Calculated properties

1. HfTi3O8 (space group No. 8), under biaxial strain of -2% in the (100) plane: DFT (PBEsol) cell parameter a 12.47 angstrom, lattice parameter b 3.755 angstrom, c 8.548 angstrom, mass density 5.082 g/cm³, mean distance to the closest neighbouring atom 1.842 angstrom, minimum first-shell coordination distance d_min of Ti 1.726 angstrom
2. NbMoCo6 (space group P-6m2): DFT (PBE) net magnetization 0.3 μB per atom
3. Pb3GeO4 (space group No. 8): rev-vdW-DF2 mass density 8.748 g/cm³, mean distance to the closest neighbouring atom 2.125 angstrom, cell parameter a 5.062 angstrom, lattice parameter b 4.921 angstrom, c 11.56 angstrom, interaxial angle β in the conventional cell 91.23 °
4. Ba3Mn2O8 (space group R-3m), +0.5% uniaxial strain along [0001]: DFT (PBEsol) avg. transverse strain ε_T -0.167 %